Zr5Rh2In4 (#55), crystal structure from r2SCAN, cell edges c, a, b in order of increasing length by HSE06 + Boltzmann transport with a constant mean free path (remark: not checked against measurements) → orbital magnetoresistance with the field perpendicular to the current (three-axis average, field × mean free path = 100 T nm) 5.6 %, orbital magnetoresistance with the field perpendicular to the current (three-axis average, field × mean free path = 1000 T nm) 130 %, orbital Δρ/ρ (B ∥ I, three-axis average, Bℓ = 100 T nm) 2.1 %, orbital Δρ/ρ (B ∥ I, three-axis average, Bℓ = 1000 T nm) 23 %
SrGa2H2 (#164), after r2SCAN structural relaxation by PBEsol + Boltzmann transport with a constant mean free path (remark: not checked against measurements) → orbital magnetoresistance with the field perpendicular to the current (three-axis average, field × mean free path = 100 T nm) 2.2 %, orbital magnetoresistance with the field perpendicular to the current (three-axis average, field × mean free path = 1000 T nm) 120 %, orbital Δρ/ρ (B ∥ I, three-axis average, Bℓ = 100 T nm) 0.62 %, orbital Δρ/ρ (B ∥ I, three-axis average, Bℓ = 1000 T nm) 20 %
Zr5Pb3 (#193), after r2SCAN structural relaxation by HSE06 + Boltzmann transport with a constant mean free path (remark: not checked against measurements) → orbital magnetoresistance with the field perpendicular to the current (three-axis average, field × mean free path = 100 T nm) 1.9 %, orbital magnetoresistance with the field perpendicular to the current (three-axis average, field × mean free path = 1000 T nm) 55 %, orbital Δρ/ρ (B ∥ I, three-axis average, Bℓ = 100 T nm) 0.90 %, orbital Δρ/ρ (B ∥ I, three-axis average, Bℓ = 1000 T nm) 19 %
shandite-type Ni3Sn2S2 (R-3m), r2SCAN structure by PBEsol + Boltzmann transport with a constant mean free path (remark: not checked against measurements) → orbital magnetoresistance with the field perpendicular to the current (three-axis average, field × mean free path = 100 T nm) 2.5 %, orbital magnetoresistance with the field perpendicular to the current (three-axis average, field × mean free path = 1000 T nm) 59 %, orbital Δρ/ρ (B ∥ I, three-axis average, Bℓ = 100 T nm) 1.9 %, orbital Δρ/ρ (B ∥ I, three-axis average, Bℓ = 1000 T nm) 27 %
L21 ScNi2Ga, after r2SCAN structural relaxation by LAK + Boltzmann transport with a constant mean free path (remark: not checked against measurements) → orbital magnetoresistance with the field perpendicular to the current (three-axis average, field × mean free path = 100 T nm) 0.77 %, orbital magnetoresistance with the field perpendicular to the current (three-axis average, field × mean free path = 1000 T nm) 23 %, orbital Δρ/ρ (B ∥ I, three-axis average, Bℓ = 100 T nm) 0.24 %, orbital Δρ/ρ (B ∥ I, three-axis average, Bℓ = 1000 T nm) 6.6 %
LiRuSn4 (I4/mcm), r2SCAN structure by r2SCAN + Boltzmann transport with a constant mean free path (remark: not checked against measurements) → orbital magnetoresistance with the field perpendicular to the current (three-axis average, field × mean free path = 100 T nm) 2.5 %, orbital magnetoresistance with the field perpendicular to the current (three-axis average, field × mean free path = 1000 T nm) 63 %, orbital Δρ/ρ (B ∥ I, three-axis average, Bℓ = 100 T nm) 0.99 %, orbital Δρ/ρ (B ∥ I, three-axis average, Bℓ = 1000 T nm) 21 %
LaAlGe (#109), after r2SCAN structural relaxation by HSE06 + Boltzmann transport with a constant mean free path (remark: not checked against measurements; its Fermi surface is small, so slight doping could change this greatly; this method found a gap on its coarse mesh, which may be false) → orbital magnetoresistance with the field perpendicular to the current (three-axis average, field × mean free path = 100 T nm) 14 %, orbital magnetoresistance with the field perpendicular to the current (three-axis average, field × mean free path = 1000 T nm) 380 %, orbital Δρ/ρ (B ∥ I, three-axis average, Bℓ = 100 T nm) 3.0 %, orbital Δρ/ρ (B ∥ I, three-axis average, Bℓ = 1000 T nm) 22 %
Rb (#229), after r2SCAN structural relaxation by LAK + Boltzmann transport with a constant mean free path (remark: not checked against measurements) → orbital magnetoresistance with the field perpendicular to the current (three-axis average, field × mean free path = 100 T nm) 0.00 %, orbital magnetoresistance with the field perpendicular to the current (three-axis average, field × mean free path = 1000 T nm) 0.014 %, orbital Δρ/ρ (B ∥ I, three-axis average, Bℓ = 100 T nm) 0.00 %, orbital Δρ/ρ (B ∥ I, three-axis average, Bℓ = 1000 T nm) 0.005 %
Pd3B (#62), crystal structure from r2SCAN, cell edges c, a, b in order of increasing length by HSE06 + Boltzmann transport with a constant mean free path (remark: not checked against measurements) → orbital magnetoresistance with the field perpendicular to the current (three-axis average, field × mean free path = 100 T nm) 2.5 %, orbital magnetoresistance with the field perpendicular to the current (three-axis average, field × mean free path = 1000 T nm) 44 %, orbital Δρ/ρ (B ∥ I, three-axis average, Bℓ = 100 T nm) 1.3 %, orbital Δρ/ρ (B ∥ I, three-axis average, Bℓ = 1000 T nm) 25 %
Zr5AgSb3 (#193), after r2SCAN structural relaxation by LAK + Boltzmann transport with a constant mean free path (remark: not checked against measurements) → orbital magnetoresistance with the field perpendicular to the current (three-axis average, field × mean free path = 100 T nm) 3.4 %, orbital magnetoresistance with the field perpendicular to the current (three-axis average, field × mean free path = 1000 T nm) 69 %, orbital Δρ/ρ (B ∥ I, three-axis average, Bℓ = 100 T nm) 1.4 %, orbital Δρ/ρ (B ∥ I, three-axis average, Bℓ = 1000 T nm) 21 %
WAl12 (#204), after r2SCAN structural relaxation by LAK + Boltzmann transport with a constant mean free path (remark: not checked against measurements) → orbital magnetoresistance with the field perpendicular to the current (three-axis average, field × mean free path = 100 T nm) 4.3 %, orbital magnetoresistance with the field perpendicular to the current (three-axis average, field × mean free path = 1000 T nm) 100 %, orbital Δρ/ρ (B ∥ I, three-axis average, Bℓ = 100 T nm) 2.5 %, orbital Δρ/ρ (B ∥ I, three-axis average, Bℓ = 1000 T nm) 44 %
Sr2Cu6P5 (I4/mmm), r2SCAN structure by LAK + Boltzmann transport with a constant mean free path (remark: not checked against measurements) → orbital magnetoresistance with the field perpendicular to the current (three-axis average, field × mean free path = 100 T nm) 3.1 %, orbital magnetoresistance with the field perpendicular to the current (three-axis average, field × mean free path = 1000 T nm) 74 %, orbital Δρ/ρ (B ∥ I, three-axis average, Bℓ = 100 T nm) 0.71 %, orbital Δρ/ρ (B ∥ I, three-axis average, Bℓ = 1000 T nm) 14 %
ScCu2Si2 (#139), after r2SCAN structural relaxation by r2SCAN + Boltzmann transport with a constant mean free path (remark: not checked against measurements) → orbital magnetoresistance with the field perpendicular to the current (three-axis average, field × mean free path = 100 T nm) 0.42 %, orbital magnetoresistance with the field perpendicular to the current (three-axis average, field × mean free path = 1000 T nm) 19 %, orbital Δρ/ρ (B ∥ I, three-axis average, Bℓ = 100 T nm) 0.16 %, orbital Δρ/ρ (B ∥ I, three-axis average, Bℓ = 1000 T nm) 8.6 %
Sc2RuSi2 (#12), r²SCAN geometry, b < c < a setting by PBEsol + Boltzmann transport with a constant mean free path (remark: not checked against measurements) → orbital magnetoresistance with the field perpendicular to the current (three-axis average, field × mean free path = 100 T nm) 1.6 %, orbital magnetoresistance with the field perpendicular to the current (three-axis average, field × mean free path = 1000 T nm) 52 %, orbital Δρ/ρ (B ∥ I, three-axis average, Bℓ = 100 T nm) 0.81 %, orbital Δρ/ρ (B ∥ I, three-axis average, Bℓ = 1000 T nm) 20 %
C15 TaV2 (#227), after r2SCAN structural relaxation by LAK + Boltzmann transport with a constant mean free path (remark: not checked against measurements) → orbital magnetoresistance with the field perpendicular to the current (three-axis average, field × mean free path = 100 T nm) 3.9 %, orbital magnetoresistance with the field perpendicular to the current (three-axis average, field × mean free path = 1000 T nm) 84 %, orbital Δρ/ρ (B ∥ I, three-axis average, Bℓ = 100 T nm) 1.9 %, orbital Δρ/ρ (B ∥ I, three-axis average, Bℓ = 1000 T nm) 28 %
Hf5Pd9P7 (#38), r2SCAN-optimized geometry with lattice parameters a < c < b by HSE06 + Boltzmann transport with a constant mean free path (remark: not checked against measurements) → orbital magnetoresistance with the field perpendicular to the current (three-axis average, field × mean free path = 100 T nm) 2.7 %, orbital magnetoresistance with the field perpendicular to the current (three-axis average, field × mean free path = 1000 T nm) 73 %, orbital Δρ/ρ (B ∥ I, three-axis average, Bℓ = 100 T nm) 1.0 %, orbital Δρ/ρ (B ∥ I, three-axis average, Bℓ = 1000 T nm) 21 %